Calculated properties

At the RPBE//rev-vdW-DF2 level, Si₃H₈* ⟶ SiH₃SiHSiH₃* + H* on a 8.8 nm⁻² Cl-precovered, Si-terminated RhSi(011) surface (MnP type, b < a < c) (slab cell with a surface area of 1.58 nm²) (remark: the barrier may be far too high, as the path may not begin at the reactant's lowest pose; the layer rearranges into a higher form than its reference, and a lower one may exist; the barrier may be too low, as DFT didn't follow the whole path; the reactant is unbound in this method, so this means little) shows an activation barrier from the adsorbed reactant of 1.13 eV. According to r²SCAN+rVV10//rev-vdW-DF2, the decomposition CH₃OH* → CH₃* + OH* at 1.6 (Cp) nm⁻² precoverage on Ir(211) (slab cell with a surface area of 1.82 nm²) (remark: the same calculation in rev-vdW-DF2 missed its lab check on clean surfaces' barriers) has an activation barrier from the adsorbed reactant of 1.57 eV, a reverse activation barrier from the separately adsorbed products of 2.85 eV and an energy of the transition state relative to the gas-phase reactant of 0.60 eV. At the r²SCAN+rVV10//rev-vdW-DF2 level, the reaction CoCp2* → Co(Cp)* + (Cp)* on Co/Si-terminated CoSi(100) precovered with 6.4 Cl per nm² (slab cell with a surface area of 1.56 nm²) (remark: the same calculation in rev-vdW-DF2 missed its lab check on clean surfaces' barriers; includes a transfer of charge that depends on the cell, and is probably overstated; the energy of spin polarization is rev-vdW-DF2's; DFT didn't follow the whole path; the slab's lower magnetic state isn't used; may be off by tenths of an eV, from the treatment of spin) shows an activation barrier from the adsorbed reactant of 2.53 eV. At the optB88-vdW//rev-vdW-DF2 level, the reaction Al(CH3CH(CH2)CH3)2F* → Al(CH3CH(CH2)CH3)2* + F* on Al-terminated D023-ZrAl3(110) (remark: the same calculation in rev-vdW-DF2 missed its lab check) shows an activation barrier from the adsorbed reactant of 0.42 eV and an energy of the transition state relative to the gas-phase reactant of -1.41 eV. At the rev-vdW-DF2 level, the reaction Mo((CH₃)₃CN)2Cl₂* → Mo(CH₃C(CH₂)(CH₃)N)((CH₃)₃CN)Cl₂* + H* on Mo(110) precovered with 14.3 Zn per nm² (slab cell with a surface area of 1.75 nm²) (remark: this method missed its lab check on clean surfaces' barriers; an adsorbed state may be short-lived) shows an activation barrier from the adsorbed reactant of 1.73 eV. According to r²SCAN+rVV10//rev-vdW-DF2, SiI₂N(CH₃)₂* dissociating to N(CH₃)₂* + SiI₂* on Mo/Si-terminated tetragonal MoSi₂ (110) (remark: the same calculation in rev-vdW-DF2 missed its lab check; an adsorbate has partly split; the barrier may be far too high, as the path may not begin at the reactant's lowest pose) has an activation barrier from the adsorbed reactant of 1.48 eV. At the RPBE//rev-vdW-DF2 level, Ti(CH₃)Cl₃* → Ti(CH₂)Cl₃* + H* on Cl-precovered, Al-terminated Al₃Ti(110) (10.0 Cl/nm²) (slab cell with a surface area of 1.4 nm²) (remark: the surface itself rearranges; an adsorbed state may be short-lived; the layer has a lower arrangement that the search missed; the layer rearranges into a higher form than its reference, and a lower one may exist; may include a further rebuilding of the surface; a lower path may have been missed; the reactant is unbound in this method, so this means little) shows an activation barrier from the adsorbed reactant of 2.96 eV. According to r²SCAN+rVV10//rev-vdW-DF2, the reaction SiHCl3* → SiCl3* + H* on Si-terminated PtSi(011) (axes b < a < c) precovered with 3.8 CH2CHCH2 per nm² (1.58 nm² cell) (remark: the same calculation in rev-vdW-DF2 missed its lab check on clean surfaces' barriers; the barrier may be too high, as the path starts above the reactants' lowest state) has an activation barrier from the adsorbed reactant of 1.09 eV and an energy of the transition state relative to the gas-phase reactant of 0.62 eV. At the RPBE//rev-vdW-DF2 level, cleavage of Si₂Cl₆* to 2 SiCl₃* on Si-terminated C54-TiSi₂(111) at 3.7 N(CH₃)₂ nm⁻² precoverage (slab cell with a surface area of 1.36 nm²) (remark: only an estimate, as no saddle converged; the reactant is unbound in this method, so this means little) shows an activation barrier from the adsorbed reactant of 2.36 eV. According to rev-vdW-DF2, the reaction Rh(acac)3* → Rh(acac)2* + acac* on Rh(111) precovered with 23.5 B per nm² (1.57 nm² cell, acac: acetylacetonate) (remark: this method missed its lab check on clean surfaces' barriers; the surface itself rearranges; the layer has a lower arrangement that the search missed; the search may have missed a lower arrangement of the layer; DFT didn't follow the whole path) has an activation barrier from the adsorbed reactant of 0.94 eV. According to r²SCAN+rVV10//rev-vdW-DF2, the reaction CH3N(CH)CHCH* → CH3NCH* + C2H2* on Co/Si-terminated CoSi2(110) (remark: the same calculation in rev-vdW-DF2 missed its lab check) has an activation barrier from the adsorbed reactant of 0.87 eV. According to r²SCAN+rVV10//rev-vdW-DF2, the reaction NiCp(NO)* → Ni(cyclo[CCHCHCHCH])(NO)* + H* on Al/Ni-terminated NiAl(110) precovered with 22.4 Ni per nm² (slab cell with a surface area of 0.94 nm²) (remark: the same calculation in rev-vdW-DF2 missed its lab check on clean surfaces' barriers; the surface itself rearranges; may include the slab's own magnetism; the layer rearranges into a higher form than its reference, and a lower one may exist; an adsorbed state may be short-lived) has an activation barrier from the adsorbed reactant of 0.95 eV. According to r²SCAN+rVV10//rev-vdW-DF2, the reaction Al(acac)Cl* → Al(acac)* + Cl* on Al/Cu-terminated θ-CuAl2(101) (acac: acetylacetonate) (remark: the same calculation in rev-vdW-DF2 missed its lab check; the top lies below the separated reactants or products) has an activation barrier from the adsorbed reactant of 0.50 eV. According to rev-vdW-DF2, the reaction Rh(CH2CHCH2)(CO)2* → Rh(CO)2* + CH2CHCH2* on Al/Rh-terminated RhAl(110) precovered with 4.0 C2H5 per nm² (1.01 nm² cell) (remark: this method missed its lab check on clean surfaces' barriers; the layer rearranges into a higher form than its reference, and a lower one may exist; DFT didn't follow the whole path) has an activation barrier from the adsorbed reactant of 1.29 eV. At the optB88-vdW//rev-vdW-DF2 level, the decomposition of surface-bound CH₃NC(CH₃)NC to surface-bound CH₂NC(CH₃)NC and hydrogen adatom on Co(0001) (remark: the same calculation in rev-vdW-DF2 missed its lab check) shows an activation barrier from the adsorbed reactant of 0.86 eV. At the optB88-vdW//rev-vdW-DF2 level, NH₃(ads) → NH₂(ads) + H(ads) on Ru(101̄5) with 2.2 nm⁻² of preadsorbed trimethylenemethane (1.35 nm² cell, tmm: trimethylenemethane) (remark: the same calculation in rev-vdW-DF2 missed its lab check on clean surfaces' barriers; the layer rearranges into a lower form than its reference; the layer has a lower arrangement that the search missed; counts from the reactant's rearranged layer; the top may be too high, as its layer is in a higher form than the reactant's; the search may have missed a lower arrangement of the layer) shows an activation barrier from the adsorbed reactant of 0.91 eV.